crystal, space group, case, functional, remark, result
MoOBr adsorbed on O-precovered (11.8 nm⁻²) Si-terminated Mo3Si(110), -, in-plane cell area 1.35 nm², rev-vdW-DF2, "the surface itself rearranges; the layer rearranges into a higher form than its reference, and a lower one may exist; the layer has a lower arrangement that the search missed", "d_min(Mo–Si), adsorbate Mo to surface Si 2.35 Å; shortest molybdenum-molybdenum bond from adsorbate to surface 2.83 Å; d_min(O–Si), adsorbate O to surface Si 1.67 Å; d_min(O–Mo), adsorbate O to surface Mo 2.29 Å; intra-adsorbate Mo–Br bond length 2.40 Å; intra-adsorbate Mo–O bond length 2.02 Å"
Mo atom inserted into amorphous GeSe, -, "energetically preferred site of each cell, arithmetic mean over cells", HSE06 on r²SCAN geometries, not checked against measurements; a learned potential made the glass; charge or spin leaves the guest in some cells; inside a band, (5+/4+) defect level above the top of the valence band -0.21 eV; (4+/3+) defect level above the top of the valence band -0.01 eV
zinc blende GaAs, F-43m, "Ga–Ga defect pair (Ga_{As}–Ga_{As}), charge +1, spin 1/2, about Cs symmetry, nucleus: Ga with 3 As at 2.45 to 2.54 Å and 1 Ga at 2.56 Å, 5.14 Å from the atom with the most spin", HSE06 hybrid DFT, the ground state is unsure; the isotropic part lacks core polarization, Fermi contact term for ⁶⁹Ga -32.6 MHz; anisotropic part (A∥ − a_iso)/2 of the ⁶⁹Ga hyperfine interaction -2.73 MHz
pyridine adsorbed on bare zinc-blende ZnS(110), -, "intact molecule, surface coverage 0.82 nm^-2", r²SCAN+rVV10, this method missed its lab check, Ead (negative values indicate attraction to the surface) -1.32 eV
the transition state of the gas-phase protolysis MoO(CH3O)3Cl + CH3OH → MoO(CH3O)4 + HCl, -, singlet path, ωB97X-D3(BJ), -, imaginary frequency magnitude 189 cm⁻¹; net charge of the first reactant fragment from Hirshfeld population analysis 0.02 e
N at the Σ19 (116)[1-10] symmetric tilt grain boundary in bcc W, -, one solute atom per 0.62 nm², r2SCAN meta-GGA, not checked against measurements; the host has moments that may be an artifact, "E_seg^FS (interstitial site in bulk W → most stable site on either fracture surface, negative = bound) -3.89 eV"
a-InGaO (In:Ga = 1:5), -, "O atom (bonded to 1 In and 2 Ga; to 2 In and 2 Ga without the defect; 2.25 Å from the defect) at an O vacancy (charge +2; the missing O was bonded to 4 Ga; nearest metals Ga at 2.2 Å, Ga at 2.3 Å, Ga at 3.1 Å, Ga at 3.1 Å and Ga at 3.1 Å)", HSE06 on r²SCAN geometries, such values missed their lab check; a learned potential made the glass; includes a lasting rearrangement of the glass, ¹⁷O QCC (C_Q) 5.70 MHz
rutile TiO2, P42/mnm, "vanadium (V, which isn't a vacancy) on Ti's site, charge -1, spin 1, about D2h symmetry, nucleus: Ti with 6 O at 1.89 to 2.00 Å, 2.92 Å from the atom with the most spin, mean of 2 alike", HSE06 hybrid DFT, -, spin density integrated over the atom's Voronoi cell 0.015 electrons; s-projected spin magnetization within the atom's PAW sphere 0.001 electrons; Nd↑ − Nd↓ in the atom's PAW sphere 0.014 electrons
quartz (SiO2), P3221, "O-site Te, charge +1, spin 1/2, about C1 symmetry, nucleus: O with 2 Si at 1.62 to 1.63 Å, 3.13 Å from the atom with the most spin", HSE06 hybrid DFT, -, PAW-sphere p spin population of the atom 0.013 electrons
NiSi2, Fm-3m, "Sn diffusion via vacancies, replacing silicon, with a silicon-site vacancy as its partner", PBEsol on r²SCAN geometries, not checked against measurements, "Eb(solute–vacancy), with Eb > 0 for attraction 0.48 eV"
the reaction Nb(CH3O)5(g) + 2 SiCl4(g) + 3/2 H2(g) → NbSi2(s) + 5 HCHO(g) + 8 HCl(g), -, -, ωB97M(2) with measured sublimation enthalpies and rev-vdW-DF2's formation energy of the solid, the same calculation in ωB97M-V missed its lab check, heat of reaction at 298 K (ΔH) 12.05 eV
ordered Hf0.5Zr0.5O2, Pc, "vacancy–Y defect pair (Va_{O}–Y_{Zr}), chemically ordered alloy, most stable configuration at every charge state", HSE06 hybrid DFT, the supercell may bias an open shell's anisotropy; not checked against measurements, "ΔEf (q = +2, EF = E_VBM) at a hydrostatic volume change ΔV/V0 = -1.5% 107 meV; ΔEf (q = +2, EF = E_VBM) at a hydrostatic volume change ΔV/V0 = +1.5% -117 meV; strain-induced shift in formation energy under -2% in-plane biaxial strain on (001), q = +2, EF = E_VBM 79 meV; strain-induced shift in formation energy under +2% in-plane biaxial strain on (001), q = +2, EF = E_VBM -124 meV; ΔEf (q = +2, EF = E_VBM) at -1% strain under uniaxial stress along [100] -10 meV; ΔEf (q = +2, EF = E_VBM) at +1% strain under uniaxial stress along [100] 2 meV"